the 180° domain wall on (31-40) in wurtzite CuI, an IDB* with a kink every 3½ cells, whose step moves those kinks, at -3% biaxial strain across the polar axis by PBEsol (remark: not checked against measurements) → change in polarization across the domain wall 58.6 μC/cm2
180° (100) wall between ferroelectric domains of Pca21 orthorhombic Zr₀.₇₅Hf₀.₂₅O₂, with the tetragonal pattern kept and the polar layers in register, cations ordered with one Hf in each 12-atom cell by r2SCAN+rVV10 (remark: not checked against measurements) → polarisation change across the wall, with oxygen remaining in its cation tetrahedron 107.8 μC/cm2, expansion normal to the domain wall 2 pm
(314̄0) 180° domain wall in wurtzite CuBr, IDB*-type boundary kinked every 3½ cells, advancing by displacement of its kinks, biaxially strained by -3% in the plane normal to the polar axis by r2SCAN+rVV10 (remark: not checked against measurements) → change in polarization across the domain wall 69.3 μC/cm2
180° (100) wall between ferroelectric domains of Pca21 orthorhombic Hf₀.₅Zr₀.₅O₂, with the tetragonal pattern kept and the polar layers shifted by half a cell, cations ordered in planes that alternate along a by r2SCAN (remark: not checked against measurements) → polarisation change across the wall, with oxygen remaining in its cation tetrahedron 103.9 μC/cm2